DFT results

With r²SCAN, we obtain for the (110) face of Al1 B1 Sc3 [Pm-3m, No. 221] an electron work function of 2.86 eV.

With r²SCAN, we obtain for the (123) surface of Ni5Al6 [Immm] (no spin) an electron work function of 4.77 eV.

Calculations on the (01-15) face of C2 Nb2 V1 [R-3m, No. 166] with r²SCAN yield an electron work function of 4.27 eV.

Calculations on the (103) face of N3 Sc1 Zr2 [Immm, No. 71] with r2SCAN+rVV10 yield an electron work function of 2.07 eV.

Calculations on the (10-12) face of Ir3 Zr5 [P6_122, No. 178] with r²SCAN yield an electron work function of 3.38 eV.

As measured, ThB6 (Pm-3m) has a work function of 2.9 eV (thermionic emission). Calculations on the (110) surface of ThB6 [Pm-3m] with r²SCAN yield an electron work function of 3.15 eV.

With r²SCAN, we obtain for the (110) face of C1 N1 Ta2 [P4/mmm, No. 123] an electron work function of 3.53 eV.

Calculations on the (150) face of Ag1 Al2 La1 [Cmcm, No. 63] with r²SCAN yield an electron work function of 3.78 eV.

Calculations on the (10-12) surface of Hf2AgN [P63/mmc] with r²SCAN yield an electron work function of 3.62 eV.

Calculations on the (311) face of C15 HfW2 [Fd-3m, No. 227] with r²SCAN yield an electron work function of 4.04 eV.

Calculations on the (100) face of Pd6 Si1 [Cmcm, No. 63] with r²SCAN yield an electron work function of 4.52 eV.

With r²SCAN, we obtain for the (121) surface of LaNi2Al5 [Immm] (no spin) an electron work function of 4.11 eV.

With r²SCAN, we obtain for the (11-20) face of Ni1 Sn3 Zr5 [P6_3/mcm, No. 193] (no spin) an electron work function of 4.15 eV.

Calculations on the (10-14) surface of LaScNiP2 [P-3m1] (no spin) with r²SCAN yield an electron work function of 3.30 eV.

With r²SCAN, we obtain for the (301) surface of Pt8Al [I4/mmm] an electron work function of 5.50 eV.

Calculations on the (011) face of Nd1 Ni1 Ru1 [Imma, No. 74] with r²SCAN yield an electron work function of 2.69 eV.

With r²SCAN, we obtain for the (011) surface of Nb3SnC [Cmcm] an electron work function of 3.86 eV.

Calculations on the (130) face of Ca1 Cu1 In2 [Cmcm, No. 63] with PBEsol yield an electron work function of 3.63 eV.

With r²SCAN, we obtain for the (02-21) face of La1 O2 Y1 [R-3m, No. 166] an electron work function of 2.50 eV.

Calculations on the (130) face of Ge2 Mg5 Sr1 [Immm, No. 71] with LDA yield an electron work function of 3.68 eV.

With PBEsol, we obtain for the (105) face of Ge2 Ir2 Sr1 [I4/mmm, No. 139] an electron work function of 3.44 eV.

With r²SCAN, we obtain for the (211) face of Pt1 Ta1 [P4/mmm, No. 123] an electron work function of 4.42 eV.

With r²SCAN, we obtain for the (11-20) face of Ga3 Ir1 Ti2 [P6_3/mmc, No. 194] an electron work function of 4.13 eV.

Calculations on the (101) surface of YNiGa [Pnma] (no spin) with r²SCAN yield an electron work function of 2.99 eV.

Calculations on the (10-12) face of Hf5 Sn3 [P6_3/mcm, No. 193] with r²SCAN yield an electron work function of 4.13 eV.

With r²SCAN, we obtain for the (111) face of Co3 Sc1 Ti2 [P4/mmm, No. 123] an electron work function of 3.70 eV.

With r²SCAN, we obtain for the (104) surface of Sc4Pd3Cu [P4/mmm] an electron work function of 3.56 eV.

Calculations on the (100) surface of TbPt2CuGa2 [Cmmm] with r²SCAN yield an electron work function of 4.30 eV.

With r²SCAN, we obtain for the (11-20) face of In1 Mn2 Pd4 Sb1 [R-3m, No. 166] an electron work function of 4.42 eV.

Calculations on the (102) face of Ca1 Si2 Zn2 [I4/mmm, No. 139] with r2SCAN+rVV10 yield an electron work function of 3.65 eV.

Calculations on the (101) face of Ag1 Au2 Cu1 [P4/mmm, No. 123] with LDA yield an electron work function of 5.13 eV.

With r²SCAN, we obtain for the (31-2) face of C3 Cr1 Nb1 Sc2 [C2/m, No. 12] an electron work function of 3.60 eV.